DFT results

When the gas-phase reaction BH2(NCO) → BH2 + NCO is calculated with a collision-limit estimate on PBE0-D3(BJ) (remark: not checked against measurements), the maximum possible log10 k∞ at 200 °C, k∞ in s⁻¹ is -45.6, the maximum possible log10 k∞ at 300 °C, k∞ in s⁻¹ is -34.5 and the maximum possible log10 k∞ at 400 °C, k∞ in s⁻¹ is -26.7. When the gas-phase reaction Si2H6 → SiH2(SiH3) + H is calculated with a collision-limit estimate on r²SCAN-D4//PBE0-D3(BJ) (remark: not checked against measurements), the maximum possible log10 k∞ at 200 °C, k∞ in s⁻¹ is -21.5, the maximum possible log10 k∞ at 300 °C, k∞ in s⁻¹ is -14.7 and the maximum possible log10 k∞ at 400 °C, k∞ in s⁻¹ is -9.9. When the gas-phase reaction GeCl3(Me-amd) → GeCl2(Me-amd) + Cl (Me-amd: N,N'-dimethylacetamidinato) is calculated with a collision-limit estimate on ωB97M(2)//PBE0-D3(BJ) (remark: not checked against measurements), the maximum possible log10 k∞ at 200 °C, k∞ in s⁻¹ is -23.3, the maximum possible log10 k∞ at 300 °C, k∞ in s⁻¹ is -16.2 and the maximum possible log10 k∞ at 400 °C, k∞ in s⁻¹ is -11.2. We ran a collision-limit estimate on PBE0-D3(BJ) on the gas-phase reaction V(SiMe3)Cl3 → VCl3 + SiMe3 (remark: not checked against measurements) and found that its maximum possible log10 k∞ at 200 °C, k∞ in s⁻¹ is 1.6, its maximum possible log10 k∞ at 300 °C, k∞ in s⁻¹ is 4.7 and its maximum possible log10 k∞ at 400 °C, k∞ in s⁻¹ is 6.8. When the gas-phase reaction TiCl3(OH) → TiCl3 + OH is calculated with a collision-limit estimate on PBE0-D3(BJ) (remark: not checked against measurements), the maximum possible log10 k∞ at 200 °C, k∞ in s⁻¹ is -28.4, the maximum possible log10 k∞ at 300 °C, k∞ in s⁻¹ is -20.5 and the maximum possible log10 k∞ at 400 °C, k∞ in s⁻¹ is -15.0. When the gas-phase reaction Rh(Me-amd)3 → Rh(Me-amd)2 + Me-amd (Me-amd: N,N'-dimethylacetamidinato) is calculated with a collision-limit estimate on ωB97M-V//PBE0-D3(BJ) (remark: not checked against measurements), the maximum possible log10 k∞ at 200 °C, k∞ in s⁻¹ is -5.1, the maximum possible log10 k∞ at 300 °C, k∞ in s⁻¹ is -0.5 and the maximum possible log10 k∞ at 400 °C, k∞ in s⁻¹ is 2.7. We ran a collision-limit estimate on PBE0-D3(BJ) on the gas-phase reaction Hf(NMe2)2(OH)2 → Hf(NMe2)(OH)2 + NMe2 (remark: not checked against measurements) and found that its maximum possible log10 k∞ at 200 °C, k∞ in s⁻¹ is -20.8, its maximum possible log10 k∞ at 300 °C, k∞ in s⁻¹ is -13.9 and its maximum possible log10 k∞ at 400 °C, k∞ in s⁻¹ is -9.1. When the gas-phase reaction Y(MeCp)3 → Y(MeCp)2 + MeCp is calculated with a collision-limit estimate on ωB97M-V//PBE0-D3(BJ) (remark: not checked against measurements), the maximum possible log10 k∞ at 200 °C, k∞ in s⁻¹ is -22.9, the maximum possible log10 k∞ at 300 °C, k∞ in s⁻¹ is -15.3 and the maximum possible log10 k∞ at 400 °C, k∞ in s⁻¹ is -9.9. When the gas-phase reaction Si(OH)4 → Si(OH)3 + OH is calculated with a collision-limit estimate on r²SCAN-D4//PBE0-D3(BJ) (remark: not checked against measurements), the maximum possible log10 k∞ at 200 °C, k∞ in s⁻¹ is -41.5, the maximum possible log10 k∞ at 300 °C, k∞ in s⁻¹ is -31.0 and the maximum possible log10 k∞ at 400 °C, k∞ in s⁻¹ is -23.6. When the gas-phase reaction Ge(NMe2)2(OH)2 → Ge(NMe2)2(OH) + OH is calculated with a collision-limit estimate on ωB97M(2)//PBE0-D3(BJ) (remark: not checked against measurements), the maximum possible log10 k∞ at 200 °C, k∞ in s⁻¹ is -29.9, the maximum possible log10 k∞ at 300 °C, k∞ in s⁻¹ is -21.5 and the maximum possible log10 k∞ at 400 °C, k∞ in s⁻¹ is -15.5. We ran a collision-limit estimate on r²SCAN-D4//PBE0-D3(BJ) on the gas-phase reaction SF3 → SF2 + F (remark: not checked against measurements) and found that its maximum possible log10 k∞ at 200 °C, k∞ in s⁻¹ is -14.6, its maximum possible log10 k∞ at 300 °C, k∞ in s⁻¹ is -9.3 and its maximum possible log10 k∞ at 400 °C, k∞ in s⁻¹ is -5.5. We ran a collision-limit estimate on ωB97M(2)//PBE0-D3(BJ) on the gas-phase reaction Co(acac)(cod) → Co(acac) + cod (acac: acetylacetonato, cod: 1,5-cyclooctadiene) (remark: not checked against measurements; the functionals disagree widely; a ground state's spin is unsure) and found that its maximum possible log10 k∞ at 200 °C, k∞ in s⁻¹ is -6.4, its maximum possible log10 k∞ at 300 °C, k∞ in s⁻¹ is -1.9 and its maximum possible log10 k∞ at 400 °C, k∞ in s⁻¹ is 1.3. When the gas-phase reaction IrCp(CO)(PMe3) → IrCp(CO) + PMe3 is calculated with a collision-limit estimate on PBE0-D3(BJ) (remark: not checked against measurements; a ground state's spin is unsure), the maximum possible log10 k∞ at 200 °C, k∞ in s⁻¹ is -14.3, the maximum possible log10 k∞ at 300 °C, k∞ in s⁻¹ is -8.4 and the maximum possible log10 k∞ at 400 °C, k∞ in s⁻¹ is -4.3. We ran a collision-limit estimate on r²SCAN-D4//PBE0-D3(BJ) on the gas-phase reaction SiCl3 → SiCl2 + Cl (remark: not checked against measurements) and found that its maximum possible log10 k∞ at 200 °C, k∞ in s⁻¹ is -17.4, its maximum possible log10 k∞ at 300 °C, k∞ in s⁻¹ is -11.5 and its maximum possible log10 k∞ at 400 °C, k∞ in s⁻¹ is -7.3. We ran a collision-limit estimate on ωB97M(2)//PBE0-D3(BJ) on the gas-phase reaction GeF(OH)3 → GeF(OH)2 + OH (remark: not checked against measurements) and found that its maximum possible log10 k∞ at 200 °C, k∞ in s⁻¹ is -30.8, its maximum possible log10 k∞ at 300 °C, k∞ in s⁻¹ is -22.3 and its maximum possible log10 k∞ at 400 °C, k∞ in s⁻¹ is -16.4. We ran a collision-limit estimate on ωB97M-V//PBE0-D3(BJ) on the gas-phase reaction AlF3(SMe2) → AlF3 + Me2S (remark: not checked against measurements) and found that its maximum possible log10 k∞ at 200 °C, k∞ in s⁻¹ is 3.9, its maximum possible log10 k∞ at 300 °C, k∞ in s⁻¹ is 6.3 and its maximum possible log10 k∞ at 400 °C, k∞ in s⁻¹ is 7.9. We ran a collision-limit estimate on ωB97M-V//PBE0-D3(BJ) on the gas-phase reaction SiMeCl3 → SiMeCl2 + Cl (remark: not checked against measurements) and found that its maximum possible log10 k∞ at 200 °C, k∞ in s⁻¹ is -34.8, its maximum possible log10 k∞ at 300 °C, k∞ in s⁻¹ is -25.6 and its maximum possible log10 k∞ at 400 °C, k∞ in s⁻¹ is -19.2. When the gas-phase reaction Ba(OMe)2 → Ba(OMe) + OMe is calculated with a collision-limit estimate on r²SCAN-D4//PBE0-D3(BJ) (remark: not checked against measurements), the maximum possible log10 k∞ at 200 °C, k∞ in s⁻¹ is -24.6, the maximum possible log10 k∞ at 300 °C, k∞ in s⁻¹ is -17.4 and the maximum possible log10 k∞ at 400 °C, k∞ in s⁻¹ is -12.4. We ran a collision-limit estimate on ωB97M-V//PBE0-D3(BJ) on the gas-phase reaction Ti(C5Me5)F3 → Ti(C5Me5)F2 + F (remark: not checked against measurements) and found that its maximum possible log10 k∞ at 200 °C, k∞ in s⁻¹ is -40.4, its maximum possible log10 k∞ at 300 °C, k∞ in s⁻¹ is -30.3 and its maximum possible log10 k∞ at 400 °C, k∞ in s⁻¹ is -23.3. We ran a collision-limit estimate on r²SCAN-D4//PBE0-D3(BJ) on the gas-phase reaction ZnMe(GeH3) → ZnMe + GeH3 (remark: not checked against measurements) and found that its maximum possible log10 k∞ at 200 °C, k∞ in s⁻¹ is -12.4, its maximum possible log10 k∞ at 300 °C, k∞ in s⁻¹ is -7.1 and its maximum possible log10 k∞ at 400 °C, k∞ in s⁻¹ is -3.5. We ran a collision-limit estimate on ωB97M(2)//PBE0-D3(BJ) on the gas-phase reaction Sn(OtBu)2 → Sn(OtBu) + OtBu (remark: not checked against measurements) and found that its maximum possible log10 k∞ at 200 °C, k∞ in s⁻¹ is -19.3, its maximum possible log10 k∞ at 300 °C, k∞ in s⁻¹ is -12.4 and its maximum possible log10 k∞ at 400 °C, k∞ in s⁻¹ is -7.6. We ran a collision-limit estimate on CCSD(T)//PBE0-D3(BJ) on the gas-phase reaction Si(NH2)(NMe2)3 → Si(NMe2)3 + NH2 (remark: not checked against measurements) and found that its maximum possible log10 k∞ at 200 °C, k∞ in s⁻¹ is -31.8, its maximum possible log10 k∞ at 300 °C, k∞ in s⁻¹ is -23.0 and its maximum possible log10 k∞ at 400 °C, k∞ in s⁻¹ is -16.8. We ran a collision-limit estimate on ωB97M-V//PBE0-D3(BJ) on the gas-phase reaction Sn(nBu)Cl3 → SnCl3 + nBu (remark: not checked against measurements) and found that its maximum possible log10 k∞ at 200 °C, k∞ in s⁻¹ is -10.8, its maximum possible log10 k∞ at 300 °C, k∞ in s⁻¹ is -5.4 and its maximum possible log10 k∞ at 400 °C, k∞ in s⁻¹ is -1.6. We ran a collision-limit estimate on ωB97M(2)//PBE0-D3(BJ) on the gas-phase reaction Ti(NMe2)3(OMe) → Ti(NMe2)2(OMe) + NMe2 (remark: not checked against measurements) and found that its maximum possible log10 k∞ at 200 °C, k∞ in s⁻¹ is -16.5, its maximum possible log10 k∞ at 300 °C, k∞ in s⁻¹ is -10.2 and its maximum possible log10 k∞ at 400 °C, k∞ in s⁻¹ is -5.7.